Calculated properties

Formula	Symmetry	System	Functional	Remark	Result
CuAgNi2Al2	Amm2	-	DFT (r2SCAN)	-	calculated band-gap energy 0.00 eV
Al2In3P5	R3m	under biaxial strain of -1% in the (11-20) plane	DFT (r2SCAN)	-	directional harmonic mean hole mass ⟨1/mh*⟩⁻¹ 0.293 m_0; energy relative to the unstrained structure 2.324 meV per atom; avg. in-plane stress (+ = tension) -1.569 GPa
Ga2Al4IrCe	P4/mmm	-	HSE12s	doubtful: a missing or small moment may come from starting with too little spin, or none	density of states within about 0.2 eV of the Fermi energy 0.412 states/eV per atom
Sn4Cd4Se7Te	Pmm2	constrained to the Cd4Zn4Se7Te lattice	hybrid DFT (HSE06)	-	calculated band-gap energy 0.00 eV